Computed values

In₃Ga₄P₇ (R3m) by r2SCAN => hole mass (harmonic mean over directions) 0.221 m_e